First-principles data

Crystal	System	Theory	Remark	Result
non-crystalline GeO2	reaction Ge-O + HCl → Ge-Cl + H-O of one molecule with one Ge-O bond, one bond selected for low E_product, r = 1.74 Å, θ(Ge–O–Ge) = 136°, nearest neighbors of attacked Ge: 4 O, of leaving O: 2 Ge	transition-state theory on r2SCAN+rVV10	not checked against measurements; a learned potential made the glass; may be several orders of magnitude too high; the attacked bond doesn't fully break; no tunnelling or back reaction	log10 of the rate constant in s⁻¹ (once the molecule is beside the bond, 25 °C) 1.3; log10 of the rate per bond in s⁻¹ (in equilibrium with the gas at 1 bar, 25 °C) 1.3
amorphous Hf2Si2O5N2	reaction Hf-O + NH3 → Hf-NH2 + H-O of one molecule with one Hf-O bond, at one 2.33 Å bond picked as typical, with the attacked Hf bonded to 5 O and 2 N, and the leaving O to 1 Si and 2 Hf at angles of 87° and 108° to the bond	transition-state theory on r2SCAN+rVV10	not checked against measurements; a learned potential made the glass; other bonds change too; may be several orders of magnitude too high; the search is unsure in glasses with a metal; includes the molecule's move from another atom, where it may react more easily; the attacked bond doesn't fully break; no tunnelling or back reaction	log10 of the rate constant in s⁻¹ (once the molecule is beside the bond, 25 °C) -9.0
non-crystalline CaMgSi2O6	reaction Ca-O + H2 → Ca-H + H-O of one molecule with one Ca-O bond, at one 2.45 Å bond picked for a low product, with the attacked Ca bonded to 5 O, and the leaving O to 1 Si, 1 Mg and 1 Ca at angles of 98° and 137° to the bond	transition-state theory on r2SCAN+rVV10	not checked against measurements; a learned potential made the glass; other bonds change too; may be several orders of magnitude too high; the search is unsure in glasses with a metal; includes the molecule's move from another atom, where it may react more easily; no tunnelling or back reaction	log10 of the rate constant in s⁻¹ (once the molecule is beside the bond, 25 °C) -4.3
H out-diffusion at the Pd(111) surface	15.1 hydrogen atoms per square nanometre adsorbed (9 per cell), the most weakly bound one diffusing from its most stable site between 2.15 and 4.3 Å deep to its most stable site up to 2.15 Å deep, the others staying on the surface, tunnelling not included	RPBE + harmonic transition-state theory on rescaled rev-vdW-DF2 geometries and vibrations	not checked against measurements	log10 of the rate constant in s⁻¹ (200 °C) 9.9; log10 of the rate constant in s⁻¹ (300 °C) 10.3; log10 of the rate constant in s⁻¹ (400 °C) 10.5
inward diffusion of B at the Al/Rh-terminated RhAl(110) surface	1.3 B atoms/nm², from its most stable site up to 2.15 Å deep to that 2.15 to 4.3 Å deep	RPBE + harmonic transition-state theory on rescaled rev-vdW-DF2 geometries and vibrations	not checked against measurements	log10 of the rate constant in s⁻¹ (200 °C) -9.9; log10 of the rate constant in s⁻¹ (300 °C) -5.9; log10 of the rate constant in s⁻¹ (400 °C) -3.1
outward diffusion of H at the Ru(10-11) surface	1.5 H atoms/nm², from its most stable site up to 2.15 Å deep to that on the surface, no tunneling	RPBE + harmonic transition-state theory on rescaled rev-vdW-DF2 geometries and vibrations	the same calculation in rev-vdW-DF2 missed its lab check	log10 of the rate constant in s⁻¹ (200 °C) 7.4; log10 of the rate constant in s⁻¹ (300 °C) 8.4; log10 of the rate constant in s⁻¹ (400 °C) 9.1
migration of atomic boron out toward the Al-terminated (001) face of θ-phase CuAl2	1.4 B atoms/nm², from the lowest-energy site at a depth of 2.15–5 Å to the lowest-energy site within 2.15 Å below the surface	r2SCAN+rVV10 + harmonic transition-state theory on rescaled rev-vdW-DF2 geometries and vibrations	not checked against measurements	log10 of the rate constant in s⁻¹ (200 °C) 6.0; log10 of the rate constant in s⁻¹ (300 °C) 7.2; log10 of the rate constant in s⁻¹ (400 °C) 8.1
inward diffusion of N at the ferromagnetic Co(0001) surface	weakest-bound atom of a 4.2 atoms/nm² N adlayer (2 per supercell), from its preferred adsorption site to its preferred subsurface site in the top 2.15 Å, others still adsorbed	BEEF-vdW + harmonic transition-state theory on rescaled rev-vdW-DF2 geometries and vibrations	not checked against measurements; a lower route may have been missed	log10 of the rate constant in s⁻¹ (200 °C) -2.4; log10 of the rate constant in s⁻¹ (300 °C) 0.3; log10 of the rate constant in s⁻¹ (400 °C) 2.1
migration of the F atom deeper into NiAl at its Al-terminated (100) surface	1.5 F atoms/nm², from the lowest-energy site within 2.15 Å below the surface to the lowest-energy site at a depth of 2.15–4.3 Å	BEEF-vdW + harmonic transition-state theory on rescaled rev-vdW-DF2 geometries and vibrations	not checked against measurements	log10 of the rate constant in s⁻¹ (200 °C) 1.5; log10 of the rate constant in s⁻¹ (300 °C) 3.4; log10 of the rate constant in s⁻¹ (400 °C) 4.8
in-diffusion of B at Mo/Si-terminated tetragonal MoSi2(110)	1.9 B atoms/nm², from the lowest-energy site within 2.15 Å below the surface to the lowest-energy site at a depth of 2.15–4.3 Å	RPBE + harmonic transition-state theory on rescaled rev-vdW-DF2 geometries and vibrations	not checked against measurements; metastable, as a structure with a displaced host atom lies lower; the saddle leads to a state with a displaced host atom	log10 of the rate constant in s⁻¹ (200 °C) -6.6; log10 of the rate constant in s⁻¹ (300 °C) -3.2; log10 of the rate constant in s⁻¹ (400 °C) -0.8
non-crystalline InGaZnO4	reaction In-O + NH3 → In-NH2 + H-O of one molecule with one In-O bond, bond length 2.13 Å (representative site), attacked In bonded to 5 O, leaving O bonded to 1 Ga, 2 Zn and 1 In, angles to the bond 110°, 114° and 116°	transition-state theory on r2SCAN+rVV10	not checked against measurements; a learned potential made the glass; other bonds change too; the search is unsure in glasses with a metal; includes the molecule's move from another atom, where it may react more easily; rough, as the saddle's unstable mode wasn't resolved; no tunnelling or back reaction	log10 of the rate constant in s⁻¹ (once the molecule is beside the bond, 400 °C) -2.0; log10 of the rate constant in s⁻¹ (once the molecule is beside the bond, 900 °C) 4.4
diffusion of O toward the bulk at the Co/Si-terminated CoSi2(110) surface	θ_O = 1.2 atoms/nm², lowest surface minimum → lowest subsurface minimum ≤ 2.15 Å deep	RPBE + harmonic transition-state theory on rescaled rev-vdW-DF2 geometries and vibrations	not checked against measurements; a lower route may have been missed	log10 of the rate constant in s⁻¹ (200 °C) -24.2; log10 of the rate constant in s⁻¹ (300 °C) -17.7; log10 of the rate constant in s⁻¹ (400 °C) -13.2
amorphous SiBCN with 8 at.% H (Si28B24N54C8H10 model)	reaction B-N + CH3OH → B-OCH3 + H-N of one molecule with one B-N bond, attack on B bonded to 2 N and 1 C at one representative 1.44 Å bond, displacing N bonded to 2 B and 1 Si at 117° and 121° to the breaking bond	transition-state theory on r2SCAN+rVV10	not checked against measurements; the glass is a bond-switching model; other bonds change too; this glass's gap and easiest reactions may be those of defects; may be several orders of magnitude too high; the attacked bond doesn't fully break; no tunnelling or back reaction	log10 of the rate constant in s⁻¹ (once the molecule is beside the bond, 25 °C) -17.4
non-crystalline La2Si2O7	reaction Si-O + NH3 → Si-NH2 + H-O of one molecule with one Si-O bond, at one 1.63 Å bond between the attacked Si (bonded to 4 O) and the leaving O (bonded to 1 Si and 2 La, at 100° and 130° to the bond), selected for its low transition state	transition-state theory on r2SCAN+rVV10	not checked against measurements; a learned potential made the glass; other bonds change too; the search is unsure in glasses with a metal; the highest of 3 saddles; includes the molecule's move from another atom, where it may react more easily; rough, as the saddle's unstable mode wasn't resolved; no tunnelling or back reaction	log10 of the rate constant in s⁻¹ (once the molecule is beside the bond, 400 °C) 5.9; log10 of the rate constant in s⁻¹ (once the molecule is beside the bond, 900 °C) 8.8
H penetration into Mo(100)	from the most stable absorbed state of H at depth ≤ 2.15 Å to that at depth 2.15–4.3 Å, at 1.3 atoms/nm², tunneling ignored	r2SCAN+rVV10 + harmonic transition-state theory on rescaled rev-vdW-DF2 geometries and vibrations	the same calculation in rev-vdW-DF2 missed its lab check	log10 of the rate constant in s⁻¹ (200 °C) 9.1; log10 of the rate constant in s⁻¹ (300 °C) 9.8; log10 of the rate constant in s⁻¹ (400 °C) 10.3
P out-diffusion at Si-terminated IrSi(011)	b < a < c, P coverage 1.3 nm⁻², from the lowest-energy site at 2.15–4.3 Å depth to that at ≤ 2.15 Å	rev-vdW-DF2 + harmonic transition-state theory	not checked against measurements; a whole plane shifted sideways, so it may depend on the slab's size; the saddle leads to a state with a displaced host atom	log10 of the rate constant in s⁻¹ (200 °C) 4.3; log10 of the rate constant in s⁻¹ (300 °C) 5.8; log10 of the rate constant in s⁻¹ (400 °C) 6.9
O out-diffusion at the W(100) surface	1.2 O atoms/nm², from the lowest-energy site at a depth of 2.15–4.3 Å to the lowest-energy site within 2.15 Å below the surface	r2SCAN+rVV10 + harmonic transition-state theory on rescaled rev-vdW-DF2 geometries and vibrations	the same calculation in rev-vdW-DF2 missed its lab check	log10 of the rate constant in s⁻¹ (200 °C) 11.7; log10 of the rate constant in s⁻¹ (300 °C) 11.9; log10 of the rate constant in s⁻¹ (400 °C) 12.1
H out-diffusion at the Pt(111) surface	re-emergence of the weakest-bound H (10.6 nm⁻², 5/cell) from the most stable site up to 2.15 Å under the surface to the most stable surface site, other adatoms remaining on top, no tunneling	rev-vdW-DF2 + harmonic transition-state theory	not checked against measurements	log10 of the rate constant in s⁻¹ (200 °C) 11.6; log10 of the rate constant in s⁻¹ (300 °C) 11.9; log10 of the rate constant in s⁻¹ (400 °C) 12.0
inward diffusion of H at the Si/Ti-terminated C54-TiSi2(131) surface	axes a < b < c, the most weakly bound atom of an adsorbed layer of 9.5 H atoms/nm² (7 per cell), with the others left on the surface, from its most stable site on the surface to that up to 2.15 Å deep, no tunneling	RPBE + harmonic transition-state theory on rescaled rev-vdW-DF2 geometries and vibrations	not checked against measurements	log10 of the rate constant in s⁻¹ (200 °C) 3.3; log10 of the rate constant in s⁻¹ (300 °C) 5.0; log10 of the rate constant in s⁻¹ (400 °C) 6.3
amorphous Zn2SiO4	reaction Zn-O + H2 → Zn-H + H-O of one molecule with one Zn-O bond, at one 2.07 Å bond picked as typical, with the attacked Zn bonded to 5 O, and the leaving O to 1 Si and 3 Zn at angles of 96°, 117° and 121° to the bond	transition-state theory on r2SCAN+rVV10	not checked against measurements; a learned potential made the glass; the search is unsure in glasses with a metal; reducing the cations instead may be far more favourable; a higher saddle may lie on the way; no tunnelling or back reaction	log10 of the rate constant in s⁻¹ (once the molecule is beside the bond, 400 °C) 4.8; log10 of the rate per bond in s⁻¹ (in equilibrium with the gas at 1 bar, 400 °C) -8.2; log10 of the rate constant in s⁻¹ (once the molecule is beside the bond, 900 °C) 8.2; log10 of the rate per bond in s⁻¹ (in equilibrium with the gas at 1 bar, 900 °C) -1.9
B penetration into Cu(100)	1.7 B atoms/nm², from the lowest-energy site within 2.15 Å below the surface to the lowest-energy site at a depth of 2.15–4.3 Å	BEEF-vdW + harmonic transition-state theory on rescaled rev-vdW-DF2 geometries and vibrations	not checked against measurements; a host atom moved far off its site; metastable, as a structure with a displaced host atom lies lower; a whole plane shifted sideways, so it may depend on the slab's size	log10 of the rate constant in s⁻¹ (200 °C) 4.9; log10 of the rate constant in s⁻¹ (300 °C) 6.3; log10 of the rate constant in s⁻¹ (400 °C) 7.3
diffusion of O toward the bulk at the Al/Ru-terminated RuAl(110) surface	most weakly bound atom of a 10.5 atoms/nm² O adlayer (8 per cell), the rest remaining adsorbed, from its most stable subsurface site within 2.15 Å of the surface to its most stable site at a depth of 2.15–4.3 Å	r2SCAN+rVV10 + harmonic transition-state theory on rescaled rev-vdW-DF2 geometries and vibrations	not checked against measurements; the slab may have a lower magnetic state	log10 of the rate constant in s⁻¹ (200 °C) -9.7; log10 of the rate constant in s⁻¹ (300 °C) -5.7; log10 of the rate constant in s⁻¹ (400 °C) -3.0